First-principles data

Formula, Symmetry, Case, Functional, Remark, Result
4H-SiC, P63mc, "Cl on C's site next to Si on C's site, 4H polytype, charge +2, spin 1/2, on the hexagonal site of C and the quasi-cubic site of C, about Cs symmetry, nucleus: C with 4 Si at 1.87 to 1.89 Å, 4.38 Å from the atom with the most spin", DD-PBE0 on HSE06 geometries, -, isotropic ¹³C hyperfine coupling a 23.9 MHz; axial ¹³C hyperfine coupling b (A∥ = a + 2b) 1.58 MHz; net spin on the atom (in its Voronoi cell) 0.017 electrons
carbon (C), #227, "complex of Mg on a lattice site and a single vacancy (Mg_C–V_C), charge +1, spin 3/2, about C2h symmetry, nucleus: C with 3 C at 1.49 to 1.51 Å and 1 Mg at 2.10 Å, with the most spin, mean of 2 alike", r²SCAN on HSE06 geometries, a state with opposed spins is lower; the ground state is unsure; in a test radical the isotropic part was over 25% off the all-electron value, isotropic ¹³C hyperfine coupling a 52.8 MHz; axial ¹³C hyperfine coupling b (A∥ = a + 2b) 19.5 MHz